Computed values

Formula	System	Method	Remark	Result
ZnO(0001) (wurtzite, hydroxylated, 5.6 bridging OH/nm²)	C atom (in CH3O3S; bonded to 3 H and S) of the adsorbed product of the step OH* + MeSO3H → O3SMe* + H2O, surface coverage 0.92 nm⁻²	HSE06 ΔSCF on r²SCAN+rVV10 geometries	not checked against measurements; the slab has an unscreened polarization field; the product may have lower forms	chemical shift ΔE$_b$ of the C 1s core level relative to C with 3 H and one S as bonded neighbours in an isolated CH3SO3H molecule -2.07 eV
bare Si(100) in the p(2×2) buckled-dimer reconstruction	C atom (bonded to 3 H and Al, and to Si of the surface) of intact adsorbed AlHMe2, surface coverage 0.85 nm⁻²	HSE06 ΔSCF on r²SCAN+rVV10 geometries	not checked against measurements; at best metastable, as a reacted form is lower	core-level C 1s binding-energy shift (relative to C bonded to 3 H and Al in gaseous AlHMe2) 0.59 eV
pristine (0001) facet of α-phase Al$_2$O$_3$	C atom (bonded to N and 2 C; C-N 1.36 Å, C-C 1.40 to 1.41 Å) of intact adsorbed benzotriazole, surface coverage 0.73 nm⁻²	HSE06 ΔSCF on r²SCAN+rVV10 geometries	not checked against measurements	core-level C 1s binding-energy shift (relative to C bonded to N and 2 C in gaseous benzotriazole, 1.38, 1.40 and 1.41 Å from its heavy neighbours) -0.24 eV
clean Mo(110)	C atom (bonded to 3 C) of intact adsorbed Pt(MeCp)Me3, surface coverage 0.89 nm⁻²	r²SCAN ΔSCF on r²SCAN+rVV10 geometries	not checked against measurements; partly dissociated, with a bond stretched by over 18%	core-level C 1s binding-energy shift (relative to C bonded to 3 C and Pt in gaseous Pt(MeCp)Me3, after adding the adsorbate-free surface's work function) -2.02 eV; initial-state part of the C 1s shift (relative to C bonded to 3 C and Pt in gaseous Pt(MeCp)Me3, after adding the adsorbate-free surface's work function) 0.38 eV; final-state (screening) part of the C 1s shift (relative to C bonded to 3 C and Pt in gaseous Pt(MeCp)Me3, after adding the adsorbate-free surface's work function) -2.40 eV
α-cristobalite SiO2(101) with 4.9 single silanols per nm²	C atom (bonded to 2 H, O and C; one of 4 alike) of intact adsorbed Ti(OEt)4, coverage 0.61 per nm²	HSE06 ΔSCF on r²SCAN+rVV10 geometries	not checked against measurements	core-level C 1s binding-energy shift (relative to C bonded to 2 H, O and C in gaseous Ti(OEt)4) -0.47 eV
surface-hydroxylated m-HfO$_2$($\bar{1}$11) (2.3 OH_t and 2.3 OH_br per nm²)	C atom (bonded to H and 2 O) of intact adsorbed HCOOH, surface coverage 0.76 nm⁻²	PBEsol ΔSCF on r²SCAN+rVV10 geometries	not checked against measurements; at best metastable, as a reacted form is lower; less sure, as electrons probably drifted into a level that the hole pulls down	C 1s XPS chemical shift with respect to C bound to H and 2 O in gas-phase HCOOH -1.43 eV
hydroxylated monoclinic ZrO2(-111), with 4.5 bridging OH per nm²	C atom (in C2F3O2; bonded to 3 F and C) of reacted CF3COOH (split into C2F3O2 (on Zr) and H (on O)), coverage 0.75 per nm²	PBEsol ΔSCF on r²SCAN+rVV10 geometries	not checked against measurements; other products may be lower; less sure, as electrons probably drifted into a level that the hole pulls down	ΔE$_B$(C 1s) relative to C coordinated by 3 F and one C in CF$_3$COOH gas -1.68 eV
clean surface of InGaZnO$_4$ in the amorphous phase	C atom (bonded to 3 H and C; one of 2 alike) of intact adsorbed iPrOH, surface coverage 0.86 nm⁻²	PBEsol ΔSCF on r²SCAN+rVV10 geometries	not checked against measurements; one small patch, and a learned potential made the glass	core-level C 1s binding-energy shift (relative to C bonded to 3 H and C in gaseous iPrOH) -0.22 eV
bare (100) face of TiN	C atom (in C2H6N; bonded to 3 H and N; one of 2 alike) of the adsorbed product of the step HfCp(NMe2)3 → Hf(C5H5)(NMe2)2* + NMe2*, surface coverage 0.86 nm⁻²	RPBE ΔSCF on r²SCAN+rVV10 geometries	not checked against measurements; the program warned about the relaxation's electronic state; the product may have lower forms; the hole is probably overscreened in this small cell	C 1s CLS (ref.: C bonded to 3 H and N in HfCp(NMe2)3 gas, WF of adsorbate-free surface added) -1.92 eV
(2×2)-O_fcc/Ir(111) at θ_O = 0.25	C atom (in C3H5O; bonded to 3 H and C) of reacted EtCOOH (split into C3H5O (on Ir and O) and OH (on Ir)), surface coverage 0.98 nm⁻²	r²SCAN ΔSCF on r²SCAN+rVV10 geometries	not checked against measurements; other products may be lower; the hole is probably overscreened in this small cell	C 1s binding energy shift relative to C bonded to 3 H and C in gas-phase propionic acid, after adding the work function of the adsorbate-free surface -0.84 eV; final-state (screening) part of the C 1s shift (relative to C bonded to 3 H and C in gaseous EtCOOH, after adding the adsorbate-free surface's work function) -1.40 eV
bare NiSi(010), in the setting Pnma, whose b is the shortest axis	C atom (bonded to H and 2 C, and to Si of the surface; one of 3 alike) of intact adsorbed benzene, coverage 0.89 per nm²	RPBE ΔSCF on r²SCAN+rVV10 geometries	not checked against measurements; the thin slab distorts; the surface is metastable, as it has a lower form	core-level C 1s binding-energy shift (relative to C bonded to H and 2 C in gaseous C6H6, after adding the adsorbate-free surface's work function) -1.15 eV
bare Rh(111)	C atom (bonded to H and 2 O) of intact adsorbed HCOOH, coverage 1.01 per nm²	RPBE ΔSCF on r²SCAN+rVV10 geometries	not checked against measurements; at best metastable, as a reacted form is lower	ΔE$_B$(C 1s) with Φ of the adsorbate-free surface added, referenced to the C site bonded to H and 2 O in gaseous HCOOH -3.18 eV